With DFT-r2SCAN, we obtain for an In atom (bonded to 5 O and 1 H; to 6 O without the defect; 1.95 Å from the defect) at an O vacancy holding two H (charge +2; as one H on metal and a hydroxyl; the missing O was bonded to 2 In and 1 Zn; nearest metals In at 2.1 Å, In at 2.1 Å, Zn at 2.6 Å, Zn at 3.6 Å and Zn at 3.6 Å) in amorphous InGaZnO₄ with a low mass density of 5.53 g cm⁻³ (remark: not checked against measurements; a learned potential made the glass; without the cell's charged background, about 0.2 eV higher per unit of positive charge; with the core hole its sign may differ) an In 1s binding energy shift without final-state effects, relative to the In average in the defect-free film of 0.52 eV and an In 1s BE shift (initial state only, same atom, defective minus pristine) of 0.72 eV.